Simulation summary

With HSE06@PBE, we obtain for the (11-20) surface of BaZrS3 (space group P3m1) (6.7 Å film) an E_vac − E_CBM of 3.1 eV.

Calculations on a two-dimensional (2D) nanosheet of ordered W0.5Mo0.5Te2 (space group C2/m) (1-layer) with rev-vdW-DF2 yield an E_vac − E_CBM of 3.9 eV.

Calculations on chalcopyrite silver indium sulfide (110) (6.3 Å thin film) with HSE06@PBE yield an E_vac − E_CBM of 4.2 eV.

With optB88-vdW, we obtain for a two-dimensional (2D) nanosheet of ordered In0.5Ga0.5S0.5Se0.5 (space group P3m1) (1-layer) (remark: doubtful) an E_vac − E_CBM of 4.6 eV.

With DFT-LDA, we obtain for the (100) surface of CdHgS2 (space group Pca21) (3.6 Å film) an E_vac − E_CBM of 4.3 eV.

With DFT (PBEsol), we obtain for Cd3Se2Te (11-20) (space group P3m1) (6.6 Å thin film) an E_vac − E_CBM of 4.1 eV.

Calculations on KO3Cl phase II (11-20) (11.4 Å thin film) with r2SCAN+D3(BJ) yield an E_vac − E_CBM of 1.0 eV.

Calculations on NaCl-type sodium iodide (110) (11.3 Å thin film) with PBE+D3(BJ) yield an E_vac − E_CBM of 2.3 eV. When NaI (Fm-3m) is measured, the electron affinity is 1.5 eV.

With DFT (PBE), we obtain for the (11-20) face of strontium lead fluoride (SrPbF4) (space group R-3m) (4.2 Å thin film) an E_vac − E_CBM of 1.6 eV.

With PBE+D3(BJ), we obtain for a sheet of GaSe (space group P-6m2) (3 layers) an E_vac − E_CBM of 4.0 eV. In experiments on GaSe (phase not stated), the electron affinity is 3.35 eV.

Calculations on the (010) face of mercury zinc telluride (Hg2ZnTe3) (space group Imm2) (20.6 Å thin film) with DFT (PBEsol) yield an E_vac − E_CBM of 4.6 eV.

With DFT (r2SCAN), we obtain for ordered Zr0.5Ti0.5O2 (100) (space group Pmn21) (7.8 Å thin film) an E_vac − E_CBM of 3.3 eV.

With DFT (PBE), we obtain for the (100) surface of rutile GeO2 (space group P42/mnm) (6.6 Å film) an E_vac − E_CBM of 6.4 eV.

Calculations on Pb4SnS4Se (100) (space group I4mm) (4.3 Å thin film) with HSEsol yield an E_vac − E_CBM of 3.1 eV.

With DFT (PBE), we obtain for 3C-aluminum nitride (110) (13.9 Å thin film) an E_vac − E_CBM of 3.0 eV. Experimentally, AlN (phase not stated) has an electron affinity of 1.9 eV (clean surface, approximate).

With HSE06@PBE, we obtain for the (11-20) surface of β-NaS (space group P63/mmc) (4.5 Å film) an E_vac − E_CBM of 1.7 eV.

With optB88-vdW, we obtain for the (100) surface of Mg2Cd2HgTeSe4 (space group C2) (9.7 Å film) an E_vac − E_CBM of 4.8 eV.

Calculations on a sheet of PtSe2 with revPBE yield an E_vac − E_CBM of 4.1 eV.

With DFT (PBEsol), we obtain for ordered CdS0.5Se0.5 (11-20) (space group R-3m) (3.9 Å thin film) an E_vac − E_CBM of 4.3 eV.

With rVV10, we obtain for a two-dimensional (2D) nanosheet of HfSSe (space group P3m1) (number of layers: 2) an E_vac − E_CBM of 5.1 eV.

With DFT (PBEsol), we obtain for B1 lutetium nitride (001) (7.0 Å thin film) an E_vac − E_CBM of 3.1 eV.

Calculations on 3C-silicon carbide (110) (space group F-43m) (15.5 Å film with H-terminated surfaces) with PBEsol+D3 yield an E_vac − E_CBM of 3.5 eV.

With revPBE, we obtain for wurtzite gallium antimonide (10-10) (3.8 Å thin film) an E_vac − E_CBM of 3.4 eV. In the lab, GaSb (cubic, F-43m) shows an electron affinity of 4.06 eV (300 K).

Calculations on cuprite-type silver oxide (111) (space group Pn-3m) (10.7 Å thin film) with DFT (PBE) yield an E_vac − E_CBM of 4.4 eV.

With DFT (r2SCAN), we obtain for rocksalt scandium nitride (001) (space group Fm-3m) (11.3 Å thin film) an E_vac − E_CBM of 3.3 eV.

With rVV10, we obtain for a two-dimensional (2D) nanosheet of thallium(I) oxide (Tl2O) (space group R-3m) (number of layers: 4) an E_vac − E_CBM of 4.0 eV.

With hybrid DFT (HSE06), we obtain for the (11-20) surface of Al2AsBi (space group P3m1) (8.5 Å film) an E_vac − E_CBM of 3.5 eV.

With DFT-LDA, we obtain for ordered Ga0.5Al0.5P (11-20) (space group P3m1) (9.7 Å thin film) an E_vac − E_CBM of 4.3 eV.

With revPBE, we obtain for cubic magnesium stannide (111) (7.9 Å thin film) an E_vac − E_CBM of 3.1 eV.

With revPBE, we obtain for a two-dimensional (2D) nanosheet of hafnium disulfide (HfS2) an E_vac − E_CBM of 5.0 eV.

With AM05, we obtain for the (110) surface of monoclinic NaOH (space group P21/m) (9.4 Å film) an E_vac − E_CBM of 0.8 eV.

With HSE06@PBE, we obtain for the (11-20) surface of Ga3P2As (space group P3m1) (3.9 Å film) an E_vac − E_CBM of 3.4 eV.